Crystal, Case, Functional, Remark, Result
gas-phase exchange SiH(N(CH3)2)3 + SiH2Cl2 = SiCl(N(CH3)2)3 + SiH3Cl, -, ωB97M-V//ωB97X-D3(BJ), not checked against measurements, reaction enthalpy ΔH_r (298 K) -26.2 kJ mol⁻¹; free enthalpy of reaction Δ_rG at 100 °C and 1 bar -26.2 kJ mol⁻¹; free enthalpy of reaction Δ_rG at 200 °C and 1 bar -26.0 kJ mol⁻¹; free enthalpy of reaction Δ_rG at 300 °C and 1 bar -25.8 kJ mol⁻¹; free enthalpy of reaction Δ_rG at 400 °C and 1 bar -25.6 kJ mol⁻¹
protonolysis reaction RuCl3I(g) + HI(g) → RuCl2I2(g) + HCl(g), -, ωB97M-V//ωB97X-D3(BJ), this method missed its lab check on transition metals' reaction enthalpies; a ground state's spin is unsure, reaction enthalpy ΔH_r (298 K) -32.7 kJ mol⁻¹; free enthalpy of reaction Δ_rG at 100 °C and 1 bar -31.6 kJ mol⁻¹; free enthalpy of reaction Δ_rG at 200 °C and 1 bar -31.1 kJ mol⁻¹; free enthalpy of reaction Δ_rG at 300 °C and 1 bar -30.5 kJ mol⁻¹; free enthalpy of reaction Δ_rG at 400 °C and 1 bar -29.8 kJ mol⁻¹
the gas-phase ligand exchange SiF4 + Al(N(CH3)2)3 → SiF3N(CH3)2 + Al(N(CH3)2)2F, -, ωB97M-V//ωB97X-D3(BJ), not checked against measurements, reaction enthalpy ΔH_r (298 K) -40.1 kJ mol⁻¹; free enthalpy of reaction Δ_rG at 100 °C and 1 bar -54.3 kJ mol⁻¹; free enthalpy of reaction Δ_rG at 200 °C and 1 bar -57.9 kJ mol⁻¹; free enthalpy of reaction Δ_rG at 300 °C and 1 bar -61.5 kJ mol⁻¹; free enthalpy of reaction Δ_rG at 400 °C and 1 bar -65.0 kJ mol⁻¹
protonolysis reaction SiH(CH3)3(g) + PH3(g) → CH3SiH(CH3)PH2(g) + CH4(g), -, r²SCAN-D4//ωB97X-D3(BJ), -, reaction enthalpy ΔH_r (298 K) -25.6 kJ mol⁻¹
gas-phase addition of H2S to WOCl4 to form W(OH)(SH)Cl4, -, CCSD(T)//ωB97X-D3(BJ), not checked against measurements, reaction enthalpy ΔH_r (298 K) 62.5 kJ mol⁻¹
gas-phase Ir(Me-amd)(CO)2 + Cl -> Ir(CH3NC(CH3)NCH2)(CO)2 + HCl, "Me-amd: N,N'-dimethylacetamidinate", PW6B95-D3(BJ)//ωB97X-D3(BJ), the same calculation in ωB97M-V missed its lab check on transition metals' reaction enthalpies, reaction enthalpy ΔH_r (298 K) -68.7 kJ mol⁻¹
gas-phase oxidative addition of CH4 to Co(CH2CHCH2)(CO)2 to form CoH(CH2CHCH2)(CH3)(CO)2, -, PBE0-D3(BJ)//ωB97X-D3(BJ), "the same calculation in ωB97M-V missed its lab check on transition metals' reaction enthalpies; a species has a lower, rearranged form; the path may end in a higher isomer of the product", reaction enthalpy ΔH_r (298 K) 113.3 kJ mol⁻¹
the gas-phase abstraction Rh(EtCp)(cod) + CH3 → Rh(cyclo[C(CH2CH2)CHCHCHCH])(cod) + CH4, "cod: 1,5-cyclooctadiene", ωB97M-V//ωB97X-D3(BJ), this method missed its lab check on transition metals' reaction enthalpies, reaction enthalpy ΔH_r (298 K) -15.3 kJ mol⁻¹; free enthalpy of reaction Δ_rG at 100 °C and 1 bar -16.4 kJ mol⁻¹; free enthalpy of reaction Δ_rG at 200 °C and 1 bar -16.7 kJ mol⁻¹; free enthalpy of reaction Δ_rG at 300 °C and 1 bar -17.0 kJ mol⁻¹; free enthalpy of reaction Δ_rG at 400 °C and 1 bar -17.3 kJ mol⁻¹
exchange reaction Hf(C2H5)F3(g) + Zn(C2H5)2(g) → Hf(C2H5)2F2(g) + Zn(C2H5)F(g), -, PW6B95-D3(BJ)//ωB97X-D3(BJ), not checked against measurements, reaction enthalpy ΔH_r (298 K) 109.3 kJ mol⁻¹
gas-phase abstraction reaction Ru(C4H6)(PhEt) + Br → Ru(cyclo[C(CHCH3)CHCHCHCHCH])(CH2CHCHCH2) + HBr, PhEt: ethylbenzene, PW6B95-D3(BJ)//ωB97X-D3(BJ), the same calculation in ωB97M-V missed its lab check on transition metals' reaction enthalpies, reaction enthalpy ΔH_r (298 K) 2.2 kJ mol⁻¹
formation of Zn(CH3CH)(C2H5) and OH from Zn(C2H5)2 and a free O atom via gas-phase abstraction, -, r²SCAN-D4//ωB97X-D3(BJ), -, reaction enthalpy ΔH_r (298 K) -58.5 kJ mol⁻¹
gas-phase protolysis MoCp2Cl2 + CH3OH → Mo(CH3O)CpCl2 + CpH, -, r²SCAN-D4//ωB97X-D3(BJ), the same calculation in ωB97M-V missed its lab check on transition metals' reaction enthalpies, reaction enthalpy ΔH_r (298 K) 32.9 kJ mol⁻¹
the gas-phase protolysis RhCl(CO)2 + HBr → RhBr(CO)2 + HCl, -, r²SCAN-D4//ωB97X-D3(BJ), the same calculation in ωB97M-V missed its lab check on transition metals' reaction enthalpies, reaction enthalpy ΔH_r (298 K) -16.3 kJ mol⁻¹
protonolysis reaction Ta(CH3)3Cl2(g) + N2H4(g) → Ta(NH2NH)(CH3)3Cl(g) + HCl(g), -, PBE0-D3(BJ)//ωB97X-D3(BJ), the same calculation in ωB97M-V missed its lab check on transition metals' reaction enthalpies, reaction enthalpy ΔH_r (298 K) 15.8 kJ mol⁻¹
the gas-phase insertion WCl5 + SiHCl → W(SiHCl2)Cl4, -, PBE0-D3(BJ)//ωB97X-D3(BJ), the same calculation in ωB97M-V missed its lab check on transition metals' reaction enthalpies; strong spin-orbit coupling is left out; the bond is only partly broken in the product, reaction enthalpy ΔH_r (298 K) -228.2 kJ mol⁻¹
protonolysis reaction YCl3(g) + CH3OH(g) → Y(CH3O)Cl2(g) + HCl(g), -, CCSD(T)//ωB97X-D3(BJ), the same calculation in ωB97M-V missed its lab check on transition metals' reaction enthalpies, reaction enthalpy ΔH_r (298 K) 25.6 kJ mol⁻¹
"protolysis of Pt(MeCp)Me3 with CH3CH2OH in the gas phase, yielding Pt(CH3CH2O)(CH3)3 + MeCpH", MeCpH: 1-methylcyclopentadiene, PW6B95-D3(BJ)//ωB97X-D3(BJ), the same calculation in ωB97M-V missed its lab check on transition metals' reaction enthalpies, reaction enthalpy ΔH_r (298 K) 146.2 kJ mol⁻¹
homogeneous gas-phase ligand metathesis Ta(CH3)3Cl2 + SiH3N(CH3)2 → Ta(N(CH3)2)(CH3)3Cl + SiH3Cl, -, PBE0-D3(BJ)//ωB97X-D3(BJ), not checked against measurements, reaction enthalpy ΔH_r (298 K) 20.8 kJ mol⁻¹
gas-phase ligand-exchange reaction Ti(N(CH3)2)4 + SiH2Cl2 → TiH(N(CH3)2)3 + SiHCl2N(CH3)2, -, r²SCAN-D4//ωB97X-D3(BJ), not checked against measurements, reaction enthalpy ΔH_r (298 K) 25.2 kJ mol⁻¹
the gas-phase reaction CH2CCHCHCHCCH → CH2CCCHCHCCH + H, -, PBE0-D3(BJ), not checked against measurements, "heat of reaction, ΔH, at 298 K 338.1 kJ mol⁻¹; ΔrS at 298 K, 1 bar 121 J/(mol K)"
exchange reaction TaCl5(g) + Ga(CH3)3(g) → Ta(CH3)Cl4(g) + Ga(CH3)2Cl(g), -, PW6B95-D3(BJ)//ωB97X-D3(BJ), not checked against measurements, reaction enthalpy ΔH_r (298 K) -20.5 kJ mol⁻¹
gas-phase oxidative addition of PH3 to Pt(CH3)2 to form PtH(CH3)2(PH2), -, CCSD(T)//ωB97X-D3(BJ), "the same calculation in ωB97M-V missed its lab check on transition metals' reaction enthalpies; a species has a lower, rearranged form; strong spin-orbit coupling is left out; a species is a high-lying triplet, not what would really form", reaction enthalpy ΔH_r (298 K) 71.2 kJ mol⁻¹
SiH2I + GeH3I abstraction channel of the gas-phase SiH2I2 + GeH3 reaction, -, r²SCAN-D4//ωB97X-D3(BJ), -, reaction enthalpy ΔH_r (298 K) 13.2 kJ mol⁻¹
exchange reaction RuOF4(g) + Zn(C2H5)2(g) → RuO(C2H5)F3(g) + Zn(C2H5)F(g), -, CCSD(T)//ωB97X-D3(BJ), not checked against measurements, reaction enthalpy ΔH_r (298 K) -186.9 kJ mol⁻¹
exchange reaction InH2(CH3)(g) + SiH4(g) → InH3(g) + SiH3CH3(g), -, ωB97M-V//ωB97X-D3(BJ), not checked against measurements, reaction enthalpy ΔH_r (298 K) -21.7 kJ mol⁻¹; free enthalpy of reaction Δ_rG at 100 °C and 1 bar -17.1 kJ mol⁻¹; free enthalpy of reaction Δ_rG at 200 °C and 1 bar -16.2 kJ mol⁻¹; free enthalpy of reaction Δ_rG at 300 °C and 1 bar -15.4 kJ mol⁻¹; free enthalpy of reaction Δ_rG at 400 °C and 1 bar -14.7 kJ mol⁻¹
gas-phase protolysis Si(CH3)3(N(CH3)2) + CH3CH2OH → Si(CH3)2(N(CH3)2)(OCH2CH3) + CH4, -, PW6B95-D3(BJ)//ωB97X-D3(BJ), -, reaction enthalpy ΔH_r (298 K) -122.7 kJ mol⁻¹
"RhCl(PF3)2 + (CH3)2NNH2 → Rh(CH3N(CH3)NH)(PF3)2 + HCl (protonolysis, gas phase)", -, PW6B95-D3(BJ)//ωB97X-D3(BJ), the same calculation in ωB97M-V missed its lab check on transition metals' reaction enthalpies, reaction enthalpy ΔH_r (298 K) -17.0 kJ mol⁻¹
gas-phase protolysis SiH3N(CH3)2 + (CH3)3CNH2 → SiH2(N(CH3)2)(NHC(CH3)3) + H2, -, PW6B95-D3(BJ)//ωB97X-D3(BJ), -, reaction enthalpy ΔH_r (298 K) -61.1 kJ mol⁻¹
gas-phase ligand exchange CoCl2 + SiH3N(CH3)2 → Co(N(CH3)2)Cl + SiH3Cl, -, PW6B95-D3(BJ)//ωB97X-D3(BJ), not checked against measurements, reaction enthalpy ΔH_r (298 K) 36.0 kJ mol⁻¹
the gas-phase protolysis BI2CH3 + HI → BI3 + CH4, -, r²SCAN-D4//ωB97X-D3(BJ), -, reaction enthalpy ΔH_r (298 K) -41.1 kJ mol⁻¹
exchange reaction TiI4(g) + In(CH3)3(g) → Ti(CH3)I3(g) + In(CH3)2I(g), -, PBE0-D3(BJ)//ωB97X-D3(BJ), not checked against measurements, reaction enthalpy ΔH_r (298 K) -29.1 kJ mol⁻¹
exchange reaction In(C2H5)2F(g) + Zn(C2H5)2(g) → In(C2H5)3(g) + Zn(C2H5)F(g), -, PW6B95-D3(BJ)//ωB97X-D3(BJ), not checked against measurements, reaction enthalpy ΔH_r (298 K) 10.0 kJ mol⁻¹